Computed values

- 1L-TiOCl2 in the NbOI2-type phase, structure relaxed starting from a polar configuration: LDA (remark: not checked against measurements) lattice constant along the metal-oxygen chain axis 3.698 Å, lattice constant along the halogen-bridged axis 6.816 Å, thickness between its outer atomic planes 3.33 Å, metal dimerization (long minus short metal-metal distance across the halogen bridges) 0.000 Å, in-plane 2D polarization 191 pC/m, effective charge of a metal atom over its polar displacement 9.9 e
- Janus monolayer of NbOClBr (NbOI2-type) with Cl facing up and Br facing down, structure relaxed starting from a polar configuration: r²SCAN (remark: not checked against measurements) lattice constant along the metal-oxygen chain axis 3.883 Å, lattice constant along the halogen-bridged axis 6.880 Å, thickness between its outer atomic planes 4.05 Å, metal dimerization (long minus short metal-metal distance across the halogen bridges) 0.928 Å, in-plane 2D polarization 151 pC/m, electrostatic potential step (vacuum above minus below) -0.438 V
- 1L-TaOCl2 in the NbOI2-type phase, structure relaxed starting from a polar configuration: PBEsol (remark: not checked against measurements; it has no polar well) lattice constant along the metal-oxygen chain axis 3.840 Å, lattice constant along the halogen-bridged axis 6.605 Å, thickness between its outer atomic planes 3.89 Å, metal dimerization (long minus short metal-metal distance across the halogen bridges) 0.804 Å
- single-layer NbOI2 with the NbOI2 structure, under +1% biaxial strain, relaxed from a polar initial structure: r2SCAN+rVV10 (remark: not checked against measurements) lattice constant along the metal-oxygen chain axis 3.933 Å, lattice constant along the halogen-bridged axis 7.586 Å, thickness between its outer atomic planes 4.57 Å, metal dimerization (long minus short metal-metal distance across the halogen bridges) 1.287 Å, in-plane 2D polarization 146 pC/m, effective charge of a metal atom over its polar displacement 9.2 e